Simulation summary

Formula, Case, Functional, Remark, Result
bare non-crystalline Al2O3, "surface O atom (bonded to 2 Al, and to O of the adsorbate; level with the adsorbate-free surface's top heavy atom) beside adsorbed atomic O, 0.90 nm⁻² coverage", PBEsol ΔSCF on r²SCAN+rVV10 geometries, "one small patch, and a learned potential made the glass; less sure, as electrons probably drifted into a level that the hole pulls down", "O 1s BE (vs. E_vac of the adsorbate-free surface, one-point calibration to experiment) 538.25 eV; oxygen 1s core-electron binding energy shift (ΔCEBE) from the same level in the substrate 1.36 eV"
"hydroxylated α-cristobalite SiO2(101) (single silanols, 4.9 OH/nm²)", "surface O atom (bonded to Si, and to Al of the adsorbate; 0.3 Å below the adsorbate-free surface's top heavy atom) beside the adsorbed product of the step O-H* + AlMe2(OiPr) → O-AlMe(OiPr)* + CH4, 0.61 nm⁻² coverage", r²SCAN ΔSCF on r²SCAN+rVV10 geometries, "its lab check passed, but had no case like this; the product may have lower forms", "O 1s BE (vs. E_vac of the adsorbate-free surface, one-point calibration to experiment) 536.75 eV; oxygen 1s core-electron binding energy shift (ΔCEBE) from the same level in the substrate -1.23 eV; initial-state component of the O 1s binding energy shift with respect to the substrate line -1.13 eV; final-state term of ΔEB(O 1s) relative to the substrate peak -0.10 eV"
hydroxylated m-HfO2(-111) slab with 2.3 singly coordinated and 2.3 bridge-bonded OH groups per nm² of surface, "surface O atom (bonded to 3 Hf, and to Zr of the adsorbate; 1.3 Å below the adsorbate-free surface's top heavy atom) beside reacted Zr(NMe2)4 (split into C6H18N3Zr (on Hf and O) and C2H7N (with H from the slab, with no bond to the surface)), 0.76 nm⁻² coverage", r²SCAN ΔSCF on r²SCAN+rVV10 geometries, "its lab check passed, but had no case like this; other products may be lower", "O 1s BE (vs. E_vac of the adsorbate-free surface, one-point calibration to experiment) 535.08 eV; oxygen 1s core-electron binding energy shift (ΔCEBE) from the same level in the substrate -0.12 eV; initial-state component of the O 1s binding energy shift with respect to the substrate line -0.07 eV; final-state term of ΔEB(O 1s) relative to the substrate peak -0.05 eV"